Within vdW-DF3-opt2, the (110) surface of Y2ScInN4 (Pmm2) (8.4 Å film) is found to have an electron affinity of 3.47 eV.
Within HSEsol, the (100) facet of ordered Rb₀.₅Li₀.₅Cl (Cmcm) (6.1 Å thick) is found to have an electron affinity of 1.38 eV.
Within r²SCAN, the (10-11) facet of ilmenite-type CaSnO₃ (13.6 Å thick) is found to have an electron affinity of 2.52 eV.
Within SCAN, the (110) surface of Al2GeTe (I-42d) (10.5 Å film) is found to have an electron affinity of 4.38 eV.
The (010) facet of ordered In₀.₅Ga₀.₅S (P2₁/m) (11.0 Å thick) was studied in r²SCAN+rVV10, where its electron affinity equals 3.67 eV.
The (010) facet of RuSbAs (P2₁/c) (6.4 Å thick) was studied in GGA-PBEsol, where its electron affinity equals 4.68 eV.
Within r²SCAN, the (010) facet of BaAg₂GeS₄ (I222) (10.3 Å thick) is found to have an electron affinity of 3.80 eV.
The (010) surface of CaBiO2Cl (P21/m) (4.1 Å film) was studied in DFT-LDA, where its electron affinity equals 3.45 eV.
Within HSE, the (010) facet of Ir₂S₃ (Pbcn) (12.0 Å thick) is found to have an electron affinity of 5.14 eV.
A neutral Se vacancy in a sheet of Hf2SnSe6 (36-atom cell) was studied in GGA-PBEsol, where its electron affinity equals 5.31 eV.
Within r²SCAN, the (100) facet of Gd₂Te₃ (Pnma) (11.9 Å thick) is found to have an electron affinity of 5.20 eV.
The (11-20) surface of SrMg2F6 (P-31m) (5.2 Å film) was studied in HSE, where its electron affinity equals 1.67 eV.
The (110) surface of BiAsSe (Pnma) (8.7 Å film) was studied in r²SCAN, where its electron affinity equals 3.76 eV.
Within BLYP, the (010) facet of high-temperature La₂WO₆ (8.8 Å thick) is found to have an electron affinity of 2.95 eV.
A slab model of the (001) surface of RhAsTe (slab thickness of about 12 Å) was studied in r²SCAN, where its electron affinity equals 4.67 eV.
The (100) facet of RbCuO₂ (C2/c) (6.4 Å thick) was studied in GGA-PBEsol, where its electron affinity equals 1.78 eV.